transition-state theory on optB88-vdW//r2SCAN+rVV10 (no better than guessing on published processes) gives the initial uptake of bis(ethylcyclopentadienyl)ruthenium after the inhibitor acetic acid (100 Pa; a full layer wherever it stays) on bare Mo(110) versus methylated amorphous SiO2 (a model of SiOCH), with 2.8 Si-CH3 and 1.4 OH per nm² (precursor at 10 Pa) (remark: r2SCAN+rVV10 missed its lab check on sticking probabilities; first steps on ideal surfaces, not a film's selectivity; one patch of a glass that a learned potential made; the slab may have a lower form; this approach missed its lab check on selectivity) a base-10 logarithm of the uptake rate on Mo(110) relative to SiOCH at 150 °C of 13.3.